TaRhGe (space group Pnma), r²SCAN geometry, b < a < c setting / r2SCAN + spin-orbit coupling / areal ballistic conductance for transport normal to the (001) plane 0.0927 ×10¹⁵ S/m² / areal ballistic conductance for transport normal to the (100) plane 0.113 ×10¹⁵ S/m² / areal ballistic conductance for transport normal to the (010) plane 0.121 ×10¹⁵ S/m² / areal ballistic conductance for transport normal to the (110) plane 0.120 ×10¹⁵ S/m² / areal ballistic conductance for transport normal to the (101) plane 0.102 ×10¹⁵ S/m² / areal ballistic conductance for transport normal to the (011) plane 0.115 ×10¹⁵ S/m²
a free-standing (100) film of 8 cation layers cut from tetragonal (P42/nmc) HfO2, indexed on a 3.6 × 3.6 × 5.2 Å cell, with 1 HF taken up on each face per 37 Å² cell / r2SCAN+rVV10 (remark: not checked against measurements; it may have no barrier to the lower form; only metastable) / CN_eff (cation layer 1 from the surface, two-face average) 5.8 / CN_eff (cation layer 2 from the surface, two-face average) 6.95 / CN_eff (cation layer 3 from the surface, two-face average) 6.55 / CN_eff (cation layer 4 from the surface, two-face average) 6.65
H-passivated GaN(0001), reaction GaCH3(g) + H* → GaH(CH3)* (insertion in a surface bond) at a surface Ga atom, 75% H coverage of the top-layer atoms, lateral cell area 1.05 nm² / RPBE//r2SCAN+rVV10 (remark: not checked against measurements) / activation energy with respect to the adsorbed reactant 1.36 eV / ΔE‡ measured from the infinitely separated reactants -0.20 eV
Ti2AlN (space group P6_3/mmc), Si_i migration / RPBE on r2SCAN geometries (remark: not checked against measurements) / migration energy in the (001) plane 0.37 eV / Em (3D), upper bound 6.39 eV / E_sol of Si at the highest saddle point (μ_Si = E_bulk) 1.79 eV
zinc-blende GeSi, tungsten atom occupying a silicon lattice site (W_Si), ordered structure, neutral charge state, 2 unpaired electrons / r2SCAN / W off-site displacement Δr 0.00 Å
the aqueous cleavage of the Si-O bond of Si(OSiH3)2(CH3)-OSiH3 (a cluster model of a low-k organosilicate) by water (helped by H2PO4⁻), 3 further explicit waters, etchant at 1 mol/L, associative path / r2SCAN-D4/SMD//B3LYP-D4 (remark: this method missed its lab check) / G_rel of the reactant complex (RC) at 25 °C, with the infinitely separated reactants set to zero 26.9 kJ mol⁻¹ / ΔG‡(TS1) vs. separated reactants (Si–O formation, 25 °C) 84.1 kJ mol⁻¹ / G(first intermediate, adduct) − G(separated reactants) at 25 °C 73.9 kJ mol⁻¹ / second-intermediate free energy referenced to the free reactants (adduct, 25 °C) 75.1 kJ mol⁻¹ / relative Gibbs energy of TS3 (Si-O scission and H transfer, 25 °C, separated reactants = 0) 77.4 kJ mol⁻¹ / Gibbs free energy change from the separated reactants to the product complex at 25 °C 22.0 kJ mol⁻¹
MoP (space group P-6m2), suspended (0001)-oriented film, 1.75 nm in thickness,, 11-atomic-layer slab, Mo termination on both surfaces, ordered H overlayer adsorbed on the upper one at a coverage of 5.5 atoms/nm², 300 K, current ∥ [11-20], atomic-sphere projection / r2SCAN / proportion of the total ballistic conductance G_bal in the hydrogen adlayer 0.2 % / ballistic conductance projected onto layer 1 from the top (Mo), normalised to the total 21.1 % / ballistic conductance projected onto layer 2 from the top (P), normalised to the total 1.1 % / ballistic conductance projected onto layer 3 from the top (Mo), normalised to the total 14.4 % / ballistic conductance projected onto layer 4 from the top (P), normalised to the total 1.0 % / ballistic conductance projected onto layer 5 from the top (Mo), normalised to the total 12.4 %
atomic B adsorbate/Ru(10-11) system / rev-vdW-DF2 / nearest surface Ru distance from adsorbate B 2.08 Å
polar Pca2₁ phase of ZrO2 with 6.25 cat.% Gd and compensating vacancies on 1.56% of O sites, ε = -1% (biaxial), (001) film, Zr30Gd2O63 SQS supercell, uniform P reversal, spacer and polar layers trading places / r2SCAN (remark: the same calculation in r2SCAN+rVV10 missed its lab check; real films switch at far lower fields) / intrinsic coercive field from max. dE/dP along the path, forward switching 5.0 MV/cm / Ec (intrinsic, max. path slope, backward) 5.0 MV/cm
gas-phase dissociative ionization e⁻ + TiCpBr → TiBr + Cp⁺ + 2 e⁻ / PBE0-D3(BJ)//ωB97X-D3(BJ) (remark: not checked against measurements) / thermochemical threshold at 0 K 12.79 eV
(110)-cut slab of alpha-PbO2-type TiO2 (Pbcn) with 4 cationic layers and vacuum on both sides, indexed with a = 4.5 Å, b = 5.5 Å, c = 4.9 Å, no adsorbates / LDA on r2SCAN+rVV10 geometries (remark: not checked against measurements) / γ_surf (mean of both faces) 1.19 J m-2 / magnitude of the vacuum-level offset between the two faces 0.00 eV
an isolated pair of neutral O and Rh atoms, lowest electronic state found, relative to the separate atoms / scalar-relativistic r2SCAN (remark: not checked against measurements) / interatomic potential at 0.45 Å 977.5 eV / interatomic potential at 0.5 Å 722.6 eV / interatomic potential at 0.6 Å 390.2 eV / interatomic potential at 0.7 Å 210.9 eV / interatomic potential at 0.8 Å 116.7 eV / interatomic potential at 0.9 Å 65.87 eV